At the GGA-PBEsol level, Mg4ZnCdO6 in Pm, No. 6 (+1% biaxial strain in the (001) plane, other dimensions held) shows a calculated band gap of 2.32 eV. According to HSE06@PBE, Mg3ZnO4 in Imm2, No. 44 has a calculated band gap of 4.11 eV.